Calculated properties

Calculations on I in place of one Al atom 2.8 Å below the Al-terminated RuAl(100) surface with BEEF-vdW on rescaled rev-vdW-DF2 geometries (remark: the same calculation in rev-vdW-DF2 missed its lab check on pure metals) yield a formation energy of substitutional I on the Al site relative to HI(g) − 1/2 H2(g) and Al(s) of 3.84 eV and a segregation energy relative to the equivalent site 5.8 Å below the surface (negative if this site is favored) of 0.49 eV. Calculations on a Ga atom (bonded to 4 O; 3.61 Å from the defect) at interstitial H (charge -1; as a hydroxyl; nearest metals Ga at 2.4 Å, Zn at 2.5 Å, Zn at 2.5 Å, Zn at 2.9 Å and Ga at 3.1 Å) in a-InGaZnO4 (low density, 5.53 g/cc) with HSE06 on r²SCAN geometries (remark: such values missed their lab check; a learned potential made the glass; it may ionize in a larger cell; metals trap two of the electrons, and in HSE06 such forms are almost never as stable as charge +1; includes a lasting rearrangement of the glass) yield a ⁷¹Ga C_Q of 7.7 MHz. With optB88-vdW//rev-vdW-DF2, we obtain for cyclic surface species [C(CH(CH3)2)CHCH2C(CH3)CHCH] on Ru(10-15) (remark: the same calculation in rev-vdW-DF2 missed its lab check) a ΔE_f [CH4(g)/H2(g) reference] of 5.61 eV. With scalar-relativistic r²SCAN, we obtain for an isolated neutral Cl–Cu atom pair (lowest electronic state found, interaction energy divided by the bare nuclear Coulomb repulsion) (remark: not checked against measurements) an interatomic screening function at 1.1 Å separation of 0.00567, an interatomic screening function at 1.2 Å separation of 0.00370, an interatomic screening function at 1.3 Å separation of 0.00223, an interatomic screening function at 1.4 Å separation of 0.00114, an interatomic screening function at 1.5 Å separation of 0.000352 and an interatomic screening function at 1.6 Å separation of -0.000204. Calculations on an O atom (neighbours Zn at 1.93 Å (which has 4 O), Zn at 1.94 Å (4 O), Zn at 2.01 Å (4 O), Ga at 2.02 Å (5 O)) in a-InGaZnO (In:Ga:Zn = 1:2:1) (defect-free, melt-quenched sample 4, broadened by 1 eV, energy scale aligned to the experimental peak of ZnO) with r²SCAN with half a core hole (remark: such values missed their lab check; a learned potential made the glass) yield an oxygen K-edge photoabsorption onset (defined by σ reaching 0.25 Mb) of 532.59 eV, a centre of gravity of the oxygen K-edge X-ray absorption spectrum over 528–548 eV of 539.18 eV, an O K-edge XAS peak position (1st of 3 peaks) of 535.0 eV, an O K-edge XAS peak position (peak 2 of 3) of 537.2 eV and an O K-edge absorption peak energy (3rd of 3 peaks) of 542.6 eV. Calculations on Y-substituted CaTiO3 perovskite (2 Y replacing Ti, 1 O vacancy, 8-f.u. cell) (most favorable arrangement found, cell and ions relaxed, space group P1, referred to pseudo-cubic axes a ≤ b ≤ c) with r²SCAN+rVV10 (remark: this method missed its lab check; the cell is polar, so this may be a frozen ferroelectric's response) yield a soft-mode wavenumber along a of 132 cm⁻¹, a soft-mode wavenumber along b of 108 cm⁻¹, a wavenumber of the soft transverse optical phonon polarised along c of 83 cm⁻¹, a soft-mode share of the a-axis lattice permittivity of 0.15, a soft-mode fraction of the ionic dielectric constant along b of 0.06 and a proportion of the ionic dielectric response along c arising from the soft phonon of 0.06. With ωB97M-V//r²SCAN+rVV10, we obtain for the reaction C6H15OSi* + H* → C6H16OSi at a full inhibitor layer of (tert-butyl)(dimethylamino)dimethylsilane (bound by SiMe2(tBu)(NMe2) + H* → SiC6H15* + C2H7N; 2.1 per nm²) on amorphous SiO2 with 4.1 OH per nm² (1.45 nm² cell) (remark: r2SCAN+rVV10 missed its lab check on layers' densities and losses; one patch of a glass that a learned potential made; the slab has a lower form) a reaction energy with products at infinite separation of 2.55 eV. With G0W0 from r²SCAN + r²SCAN+rVV10 relaxation energies, we obtain for interstitial Si in In3AlAs4 (space group P-43m) (an ordered alloy) (remark: a charge may not be stable; a lower state may be missing; the guest may have taken a host atom's site; spin-orbit coupling matters here, and is left out; an unsure finite-size correction; not converged with the cell's size; not checked against measurements) a (4+/2+) charge transition level above the VBM of 0.15 eV. Calculations on the gas-phase dissociative electron attachment e⁻ + SiF(OMe) → Si(OMe) + F⁻ with ωB97M-V//ωB97X-D3(BJ) (remark: not checked against measurements) yield a minimum energy thermochemically required for the reaction at 0 K of 3.25 eV. Calculations on the gas-phase electron-impact dissociative ionization e + SiOCl → SiO⁺ + Cl + 2e with B2GP-PLYP-D3(BJ)//ωB97X-D3(BJ) (remark: not checked against measurements) yield a minimum energy thermochemically required for the reaction at 0 K of 13.44 eV. With transition-state theory on HSE06-D3(BJ)//r²SCAN+rVV10, we obtain for the reaction HfCl4 → HfCl3* + Cl* at a full inhibitor layer of trimethoxy(propyl)silane (bound by Si(nPr)(OMe)3 + H* → SiC5H13O2* + CH4O; 2.5 per nm²), less one molecule per cell, on amorphous HfO2 with 6.7 OH per nm² (1.19 nm² cell, gas at 10 Pa) (remark: not checked against measurements; from a constrained structure, not a true saddle; one patch of a glass that a learned potential made; with estimated vibrations) a decadic logarithm of the rate coefficient in s⁻¹ for reaction out of the adsorbed state at 250 °C of 2.7. With r²SCAN, we obtain for Zr on Si's site in alpha-Si3N4 (space group P31c) (on the 6c site with 4 N neighbours at a mean 1.74 Å) a d_NN(Zr–N) at q = 0 of 1.99 Å, a Δr(Zr) from the lattice site, q = 0 of 0.15 Å, a d_NN(Zr–N) at q = -1 of 2.01 Å, a Δr(Zr) from the lattice site, q = -1 of 0.30 Å, a d_NN(Zr–N) at q = -3 of 2.08 Å and a Δr(Zr) from the lattice site, q = -3 of 0.32 Å. With HSE06 (relaxed in HSE06), we obtain for nitrogen incorporated in place of oxygen in an amorphous Ga-Zn-O network (Ga-to-Zn ratio of 5 to 1) (in place of an O atom that had three Ga neighbors at 1.86, 1.89 and 1.98 Å, Fermi level at the bottom of the conduction band, with 1/2 N2 and 1/2 O2 as references) (remark: a learned potential made the glass; not checked against measurements, and a related check on crystals missed; one site in one model; may include the glass's own relaxation) an E_form, charge state +1 of 6.37 eV, an E_form, charge state 0 of 4.45 eV and an E_form, charge state -1 of 2.81 eV. Calculations on an O atom (neighbours Ga at 1.84 Å (which has 4 O), Ga at 1.85 Å (4 O), Ga at 1.88 Å (4 O); 3.72 Å from the defect) at an O vacancy holding one H (charge +1; as H on metal; the missing O was bonded to 3 Ga; nearest metals Ga at 1.7 Å, Ga at 1.9 Å, Ga at 2.1 Å, Ga at 3.3 Å and Ga at 3.4 Å) in a-Ga2O3 with r²SCAN (remark: not checked against measurements; a learned potential made the glass; without the cell's charged background, about 0.2 eV higher per unit of positive charge; with the core hole its sign may differ) yield an initial-state O 1s core-level shift (CLS) from the mean O binding energy in the defect-free film of 0.48 eV and an initial-state O 1s core-level binding energy shift relative to the same atom in the defect-free structure of 0.61 eV. With r²SCAN+rVV10, we obtain for antipolar Pbca-HfO2 with 3.12% of the host cations replaced by barium and 1.56% of the oxygen sites left vacant to compensate (ε_xx = ε_yy = +3% referred to the polar phase's (001) plane, this phase's own lowest-energy orientation, one SQS realization, Hf31BaO63) (remark: not checked against measurements) a ΔE relative to the polar Pca2_1 film of -41.2 meV per formula unit. Calculations on the (112)[1-10] symmetric tilt grain boundary in θ-CuAl2 doped with interstitial hydrogen (1.21 solutes per nm² of boundary) with PBEsol + Landauer transport (remark: the same calculation in r2SCAN missed its lab check on pure metals' clean boundaries; may include another fault beside the boundary; a lower structure may exist; may not be converged) yield an excess specific resistance relative to the clean boundary of 0.051 fΩ m², a resistance-area product of 0.567 fΩ m², an average electron reflection coefficient of 36.8 % and a Landauer G/A of 0.6491 ×10¹⁵ S/m². Calculations on CCCCC(a) → CCC(a) + C2(a) on the rhodium (111) surface with rev-vdW-DF2 (remark: this method missed its lab check) yield a forward barrier E_a,fwd, referenced to the adsorbed reactant of 1.51 eV. Calculations on the gas-phase reaction SnBr4 + HF → SnFBr3 + HBr with CCSD(T)//PBE0-D3(BJ) (remark: not checked against measurements) yield an enthalpy of reaction at 298 K of 49.1 kJ/mol. Calculations on N migration by the interstitial mechanism in Pt (space group Fm-3m) (under 1 bar of N2, as if the solution stayed dilute and no compound formed) with r²SCAN+rVV10 + harmonic transition-state theory on rescaled r²SCAN geometries and vibrations (remark: the same calculation in r2SCAN missed its lab check on diffusivities; run without spin, though r2SCAN would give the crystal moments) yield a log₁₀[Φ/(atoms m⁻¹ s⁻¹)] at 100 °C of -32.4, a log₁₀[Φ/(atoms m⁻¹ s⁻¹)] at 400 °C of -9.9 and a log₁₀[Φ/(atoms m⁻¹ s⁻¹)] at 800 °C of 0.7. With r²SCAN+rVV10, we obtain for the 180° domain wall on (100) in polar orthorhombic (Pca21) ZrO2 (+1.5% a-axis and 0% b-axis strain transverse to the polar axis, tetragonal pattern maintained, polar layers in registry) (remark: not checked against measurements) a domain wall energy of 214.6 mJ/m², a barrier for the whole wall to move one step, with oxygen staying in its cation tetrahedron of 72.8 mJ/m², a critical field for rigid domain-wall motion at 0 K with oxygen remaining in its cation tetrahedron of 7.0 MV/cm, a polarisation change across the wall, with oxygen remaining in its cation tetrahedron of 101.4 μC cm⁻² and a lattice expansion perpendicular to the wall plane of 3 pm. With r²SCAN+rVV10//rev-vdW-DF2, we obtain for the step NH3* + I* → NH2* + HI* on NbSi2(10-12) with Si termination (remark: not checked against measurements) a reaction energy with each species adsorbed separately of 0.99 eV. Calculations on parallel-stacked bilayer H-MoTe2 (AbA BcB) (biaxially strained by +4%, stacking written from the bottom layer up, anion sites capitalized) with rev-vdW-DF2 (remark: not checked against measurements) yield a VBM energy with the top-side vacuum level set to zero of -4.828 eV and an E_CBM w.r.t. the vacuum above the top surface of -4.499 eV. With ωB97M-V//ωB97X-D3(BJ), we obtain for gas-phase elimination of an atomic hydrogen anion from WHCl4⁻ to leave WCl4 (remark: not checked against measurements) an energy change on dissociation at 0 K of 4.30 eV. With a mean-field microkinetic model on r²SCAN+rVV10//rev-vdW-DF2 (worse than guessing on published processes), we obtain for the Ru(CO)5/Si2H6 thermal ALD process for RuSi on Ru/Si-terminated RuSi(110) (CsCl structure) (doses: 10 Pa for 2 s then 100 Pa for 10 s, with 5 s purges) (remark: this model missed its lab check; growth from the precursor alone may be false; the model has no sink for the precursor's carbon, so any that stays limits growth; unlimited, CVD-like growth from an endless supply of gas, off the film's composition, with solid C favoured) a net areal density of Ru atoms added per cycle at 200 °C of 78 atoms/nm², a net areal density of Si atoms added per cycle at 200 °C of 120 atoms/nm², a net areal density of Ru atoms added per cycle at 300 °C of 7100 atoms/nm², a net areal density of Si atoms added per cycle at 300 °C of 11000 atoms/nm², a net areal density of Ru atoms added per cycle at 400 °C of 130000 atoms/nm² and a net areal density of Si atoms added per cycle at 400 °C of 200000 atoms/nm².